According to r²SCAN, L12 Pt<sub>3</sub>Ga (Pm-3m) has a density of electronic states g(E) within roughly 0.2 eV on either side of the Fermi level of 0.639 states/eV per atom and an average v<sub>F</sub> of 3.653 10⁵ m/s.
According to SCAN+rVV10, NaLiZnSe2 (P3m1) has an electron effective mass of 0.16 m₀.
According to PET-OMat-S (machine-learned potential), YRu<sub>2</sub>P<sub>2</sub> (I4/mmm) (+3.38% shear, axes [100] and [001]) has a wavenumber of the lowest-lying optical phonon at the Brillouin zone centre (negative if imaginary) of 117.8 cm-1.
According to optB88-vdW, RbNaMg2P2 (P4mm) has a formation energy of -0.71 eV per atom.
At the SevenNet-l3i5 (machine-learned potential) level, V4WCr (P4/mmm) shows an average volume per atom of 13.4 Å^3/atom.
At the GGA-PBEsol level, Mo<sub>2</sub>Rh<sub>3</sub>Ag<sub>3</sub> (Amm2) shows an intrinsic resistivity at 300 K of 61.1 μΩ cm.
At the GGA-PBEsol level, In3GaSb2As2 (P3m1) shows a c<sub>44</sub> of 18.94 GPa, a ν<sub>VRH</sub> of 0.302, a Vickers hardness (empirical model) of 3.359 GPa, a speed of sound (longitudinal, polycrystalline) of 3.746 km/s, a shear sound speed (polycrystalline) of 1.994 km/s and a θ<sub>D</sub> from elastic constants of 213.5 K.
According to PET-OMat-S (machine-learned potential), TaNbMo8 (Cmmm) has a shear sound speed (polycrystalline) of 3.070 km/s and a θ<sub>D</sub> from elastic constants of 403.9 K.
According to optB88-vdW, VIr<sub>2</sub>Rh (P4/mmm) (biaxial ε<sub>∥</sub> = +1%, (110) plane) has a wavenumber of the lowest-lying optical phonon at the Brillouin zone centre (negative if imaginary) of 83.62 cm-1.
According to GGA-PBEsol, Mg<sub>3</sub>Au<sub>2</sub>Zn (Cmmm) (remark: without LO-TO splitting) has a highest-frequency Γ mode without LO–TO splitting of 270 cm-1.
According to SevenNet-0 (machine-learned potential), MgSc<sub>2</sub>SnO<sub>6</sub> (R3) has an average volume per atom of 11.8 Å^3/atom.
According to GGA-PBEsol, BeCd2O3 (Imm2) (-1.6% biaxial strain in the (001) plane) (remark: without LO-TO splitting) has a highest-frequency Γ mode without LO–TO splitting of 754 cm-1.